Simulation summary

Crystal	Space group	Case	Functional	Remark	Result	experiment
Hg4Se3S	Cc	-	MVS	doubtful	hole mass (harmonic mean over directions) 0.801 m_e	-
Na3TaSe4	I-42m	-	PBEsol	doubtful: two programs disagree under PBEsol	hole mass (harmonic mean over directions) 1.708 m_e	-
MgB2S4	I4/m	-	r2SCAN	-	hole mass (harmonic mean over directions) 0.669 m_e; shear modulus (Hill average) 30.32 GPa; Young's modulus (Hill average) 73.35 GPa; elastic constant C11 69.34 GPa; elastic constant C12 19.68 GPa	-
In2GaAl2N5	I-4m2	-	r2SCAN	-	hole mass (harmonic mean over directions) 0.447 m_e	-
ordered AlP0.2Sb0.8	R3m	+1.5% biaxial strain parallel to (0001)	OFR2	-	hole mass (harmonic mean over directions) 0.213 m_e	-
C20H16Br2	P-1	at 4.5 GPa	r2SCAN+D3(BJ)	doubtful	hole mass (harmonic mean over directions) 2.067 m_e	-
Sr2NaO2I	R-3m	-	r2SCAN	-	hole mass (harmonic mean over directions) 0.636 m_e	-
ilmenite nickel titanium trioxide	-	at 12 gigapascals	PBEsol	-	hole mass (harmonic mean over directions) 1.539 m_e; largest spin moment on one atom 1.457 μB	NiTiO3 (R-3) at ambient pressure: ordered moment = 2.3 μB (for Ni, neutron diffraction)
hexagonal LiO	P63/mmc	-	PBEsol	-	hole mass (harmonic mean over directions) 2.771 m_e	-
Sb2SSe2	P-3m1	-	r2SCAN+D3(BJ)	doubtful: the gap is so narrow that the bands may be inverted	hole mass (harmonic mean over directions) 0.208 m_e	-
C5N4	R3c	+2% biaxial strain parallel to (11-20)	rev-vdW-DF2	doubtful: two programs disagree under rev-vdW-DF2	hole mass (harmonic mean over directions) 3.159 m_e	-
SrNiCl6	R-3	-	M06-SX	doubtful	hole mass (harmonic mean over directions) 2.873 m_e	-
CsCdN3O6	R3	-	PBEsol	doubtful	hole mass (harmonic mean over directions) 1.433 m_e	-
ScSb3Se4Te2	-	free-standing 2D crystal, uniaxial strain εyy = +1%, y in-plane and ⊥ shortest lattice vector	LAK	-	hole mass (harmonic mean over directions) 0.659 m_e	-
Rb2Na3Br5	C2/m	-	PBEsol	-	hole mass (harmonic mean over directions) 1.239 m_e	-
orthorhombic-I ZrO2	Pbca	+1.6% biaxial strain in the (001) plane	r2SCAN	-	hole mass (harmonic mean over directions) 1.799 m_e; mean in-plane stress, positive in tension 6.382 GPa	-
C5FeO5	C2/c	+2.4% biaxial strain parallel to (100)	HSE06+D3	doubtful	hole mass (harmonic mean over directions) 7.192 m_e	-
In3Al2P3As2	R3m	-1.2% biaxial strain in the (0001) plane	PBEsol	-	hole mass (harmonic mean over directions) 0.173 m_e; energy relative to the unstrained cell 3.248 meV/atom; mean in-plane stress, positive in tension -1.784 GPa	-
LiHg2InSe2S2	P-4	-	PBEsol	-	hole mass (harmonic mean over directions) 0.254 m_e	-
ordered In0.4Ga0.6P	Imm2	-1.6% biaxial strain parallel to (100)	r2SCAN	-	hole mass (harmonic mean over directions) 0.241 m_e; energy relative to the unstrained cell 6.196 meV/atom; mean in-plane stress, positive in tension -2.817 GPa	-
MgTiN2	P3m1	-	r2SCAN	doubtful	hole mass (harmonic mean over directions) 0.521 m_e	-
BaCuSeF	P4/nmm	in the SrCuSeF lattice	r2SCAN	doubtful	hole mass (harmonic mean over directions) 0.700 m_e	-
sodium lanthanum titanate (NaLaTi2O6)	P4/mmm	+1% biaxial strain parallel to (100)	r2SCAN	doubtful	hole mass (harmonic mean over directions) 1.224 m_e	-
ZrSn2S6	R-3	-	r2SCAN+rVV10+SOC	-	hole mass (harmonic mean over directions) 0.711 m_e	-